First-principles data

Ag₂GeTeS₂ (Imm2, no. 44), antisite Te on the Ge sublattice; DFT-HSE06; E(+1/0) - E_VBM 0.01 eV; E_CBM - E(+1/0) 0.97 eV
Al₂Mg₂Se₅ (P3̄m1, no. 164), Mg vacancy; DFT-HSE06; E(0/-1) - E_VBM 0.55 eV; E_CBM - E(0/-1) 1.59 eV
ZnO (zinc oxide) (P6₃mc, no. 186), Zn-site vanadium, Wyckoff position 2b at (1/3, 2/3, 0.83); r2SCAN with HSE06 band edges (remark: further charges may be stable); E(+3/+2) - E_VBM 1.13 eV; E_CBM - E(+3/+2) 1.31 eV; E_CBM - E(+2/+1) 0.74 eV
SnGeTe2 (R3m), As on Ge's site; DFT-HSE06 (remark: further charges may be stable); E(+1/-1) - E_VBM 0.19 eV; E_CBM - E(+1/-1) 0.10 eV
SnTiO₃ (I4/m, no. 87), O vacancy, Wyckoff site 8h, x = 0.05, y = 0.76, z = 0; DD-RSH-CAM (remark: further charges may be stable; By its imaginary polar vibration the perfect crystal would distort at 0 K, and these numbers are for the undistorted form); E(+2/+1) - E_VBM 1.57 eV; E_CBM - E(+2/+1) 1.19 eV; E_CBM - E(+1/0) 0.14 eV
rhombohedral perovskite lanthanum aluminate, La-site Ca paired with an Al vacancy; DFT-HSE06 (remark: the host may rearrange around Ca_La–v_Al(0); a level of Ca_La–v_Al may be missing); E(0/-4) - E_VBM 1.44 eV; E_CBM - E(0/-4) 4.02 eV
amorphous Zr2Al2O7, Cr on Al's site, mean over sites; DFT-HSE06 (remark: this method failed its lab check; a learned potential made the glass; the carrier often lies away from the defect); E(+3/+2) - E_VBM 0.85 eV; E_CBM - E(+3/+2) 4.42 eV; E(+3/+1) - E_VBM 0.91 eV; E_CBM - E(+3/+1) 4.36 eV
HfAgKTe₂Se (P2₁/m, no. 11), Te vacancy, crystallographic site 2e, x/a = 0.78, y/b = 0.25, z/c = 0.06; DD-RSH-CAM (remark: further charges may be stable); E(+2/0) - E_VBM 0.11 eV; E_CBM - E(+2/0) 0.68 eV